Compound	Symmetry	System	Theory	Remark	Result
In (indium)	I4₁/amd	-	PET-OMat-S (machine-learned potential)	without LO-TO splitting	highest-frequency Γ mode without LO–TO splitting 106 1/cm
HfSeO	-	isolated sheet, biaxially strained in plane by +2%	HSE06@PBE	-	computed band-gap energy 2.25 eV
PtPd2NiSi2	P-4m2	-	PBEsol	-	E_f -0.58 eV per atom
IrAgCuAl9	P4mm	-	PBE	-	DOS within ~0.4 eV of EF 0.343 states/eV per atom